First-principles data

We ran rev-vdW-DF2 on AlH3(N(CH3)3) adsorbed on Mo(110) precovered with 2.3 acac per nm² (1.75 nm² cell, acac: acetylacetonate) (remark: this method missed its lab check on clean surfaces; it may split as it lands; an adsorbed state may be short-lived; the layer has a lower arrangement that the search missed; the clean surface's cell may differ in width) and found that its ΔΔE_ads vs. clean surface (positive = weaker binding) is 0.61 eV.
When CH3OH adsorbed on Ru(10-15) precovered with 1.2 dmbd per nm² (1.69 nm² cell, dmbd: 2,3-dimethylbutadiene) is calculated with rev-vdW-DF2 (remark: this method missed its lab check on clean surfaces; the clean surface's cell may differ in width), the ΔΔE_ads vs. clean surface (positive = weaker binding) is 0.07 eV.
We ran rev-vdW-DF2 on H2O2 adsorbed on Ir(111) precovered with 2.9 CH2CHCH2 per nm² (1.03 nm² cell) (remark: this method missed its lab check on clean surfaces; it binds differently on the clean surface) and found that its ΔΔE_ads vs. clean surface (positive = weaker binding) is 0.08 eV.